Task: estimate the PBE+D3(BJ) result for W₂MoVS₈ in P3m1, trigonal.
Answer: electronic DOS in a window of about ±0.4 eV centered on the Fermi energy 0.157 states/eV per atom, spin polarisation near the Fermi level -22.49 % and largest local magnetic moment (spin contribution) 0.727 μ_B

Q: What does PBE+D3(BJ) give for the neutral point defect Hᵢ in selenium (Se) in P3₁21, trigonal (27-atom host supercell)?
A: The maximum host-atom displacement is 0.306 Å.

Task: estimate the r²SCAN result for ordered Sc₀.₅In₀.₅N in P4/mmm, tetragonal.
Answer: electron effective mass m* 0.14 m0

Task: estimate the GGA-PBE result for AgCuAl₂O₄ (112̄0) in P6̄m2, hexagonal (slab thickness = 7.3 Å).
Answer: average nearest-neighbor distance ⟨dNN⟩ 1.880 Å, z_max − z_min of the slab's atomic positions 6.090 Å and minimum distance between any two atoms 1.782 Å

Task: estimate the rev-vdW-DF2 result for a 2D sheet of GeCrTe₃ in R3̄, rhombohedral (2 layers thick).
Answer: ionization energy 5.14 eV

Q: What does GGA-PBEsol give for a neutral Ge-on-Si antisite (next to 1 C) in Si3CGe2 in Cm (30-atom cell)?
A: The electronic DOS in a window of about ±0.4 eV centered on the Fermi energy is 0.100 states/eV per atom.

Task: estimate the LDA result for the (110) surface of CeTe in Pm-3m (8.0 Å film).
Answer: WF 3.10 eV

Task: estimate the r²SCAN result for the point defect Hg_Cu (site 1 of 2) in Cu₄InGa₃O₈ in P2/m, monoclinic (1-in-8 replacement).
Answer: substitution energy E_sub 1.80 eV